Computed values

unsupported 6-cation-layer (010) slab cleaved from ferroelectric o-HfO$_2$ (Pca21), in-plane variable-cell relaxation, area A taken as cut, bare surfaces, polar axis ∥ [001] by HSE06 on r2SCAN+rVV10 geometries (remark: this method missed its lab check; the k-mesh can miss a band edge) → ionisation energy (from the bulk band edge, mean of both faces) 8.70 eV
unsupported 4-cation-layer (010) slab cleaved from ferroelectric o-ZrO$_2$ (Pca21), polar axis: c, surface substitution: one O by 2 F, substitutions per face: 2, cell area: 27 Å² by HSE06 on r2SCAN+rVV10 geometries (remark: not checked against measurements; it may have no barrier to the lower form; only metastable; the k-mesh can miss a band edge) → ionisation energy (face with the higher vacuum level) 10.56 eV, ionisation energy (face with the lower vacuum level) 8.64 eV, electron affinity (face with the higher vacuum level) 5.12 eV, electron affinity (face with the lower vacuum level) 3.21 eV, calculated band gap (counting any surface states) 5.44 eV
freestanding (11-20)-oriented film of wurtzite ZnO (P63mc, 10 cation layers thick), double-sided H$_2$O adsorption, 4 per side per 29 Å² cell by r2SCAN+rVV10 (remark: not checked against measurements; some molecules are loosely bound and turn easily; sensitive to the arrangement of H; the k-mesh can miss a band edge) → ionisation energy (mean of both faces) 6.44 eV, electron affinity (mean of both faces) 4.84 eV, calculated band gap (counting any surface states) 1.60 eV
unsupported 2-cation-layer (100) slab cleaved from ferroelectric o-Hf$_{0.5}$Zr$_{0.5}$O$_2$ (Pca21), polarized along c, alternating planes of hafnium and zirconium, 2 oxygen per 26 Å² of each face exchanged for 2 fluorine apiece by r2SCAN+rVV10 (remark: the same calculation in HSE06 missed its lab check; the k-mesh can miss a band edge) → ionisation energy (from the bulk band edge, polarization's positive face) 9.68 eV, ionisation energy (from the bulk band edge, polarization's negative face) 9.61 eV
free-standing (110) film of 7 cation layers cut from zinc blende (F-43m) GaN, indices based on a 4.5 × 4.5 × 4.5 Å unit cell, bare surfaces by r2SCAN+rVV10 (remark: not checked against measurements; the k-mesh can miss a band edge) → ionisation energy (mean of both faces) 6.02 eV, electron affinity (mean of both faces) 4.10 eV, calculated band gap (counting any surface states) 1.92 eV
free-standing (01-11) film of 3 cation layers cut from hexagonal (P-3m1) La2O3, indices based on a 3.9 × 3.9 × 6.1 Å unit cell, bare surfaces by r2SCAN+rVV10 (remark: the same calculation in HSE06 missed its lab check; the k-mesh can miss a band edge) → ionisation energy (from the bulk band edge, mean of both faces) 5.01 eV
unsupported MgO(110) film (NaCl structure, Fm-3m, 10 cation layers), 2×2 slab, coverage of 1 NH$_3$ per 50 Å² on each face by r2SCAN+rVV10 (remark: not checked against measurements; sensitive to the arrangement of H; the k-mesh can miss a band edge) → ionisation energy (mean of both faces) 4.85 eV, electron affinity (mean of both faces) 1.79 eV, calculated band gap (counting any surface states) 3.06 eV
I41/amd TiO$_2$ (anatase) as a freestanding (110) slab 4 cation layers thick, bare surfaces by one-shot HSE06 on r2SCAN+rVV10 orbitals and geometries (remark: this method missed its lab check; the k-mesh can miss a band edge) → ionisation energy (from the bulk band edge, mean of both faces) 7.81 eV
free-standing α-Ga$_2$O$_3$ in the corundum structure (R-3c, (11-20) slab, thickness = 5 cation layers), indices based on a 5.0 × 5.0 × 13.4 Å unit cell, bare surfaces by r2SCAN+rVV10 (remark: the same calculation in HSE06 missed its lab check; the k-mesh can miss a band edge) → ionisation energy (from the bulk band edge, mean of both faces) 8.39 eV
freestanding Al$_2$O$_3$ thin film with (001) surfaces and 8 cation layers derived from the bulk θ structure (C2/m), indices based on a 11.8 × 2.9 × 5.6 Å unit cell, bare surfaces by one-shot HSE06 on r2SCAN+rVV10 orbitals and geometries (remark: this method missed its lab check; the k-mesh can miss a band edge) → ionisation energy (from the bulk band edge, mean of both faces) 11.01 eV
freestanding HfO$_2$ membrane with (101) faces and 6 cation layers, derived from the tetragonal P42/nmc polymorph, indexed on a 3.6 × 3.6 × 5.2 Å cell, bare, doped with 1 Ce for Hf per 45 Å² cell, dopants in the middle layers by one-shot HSE06 on r2SCAN+rVV10 orbitals and geometries (remark: not checked against measurements; the k-mesh can miss a band edge) → ionisation energy (mean of both faces) 7.89 eV, electron affinity (mean of both faces) 3.42 eV, calculated band gap (counting any surface states) 4.48 eV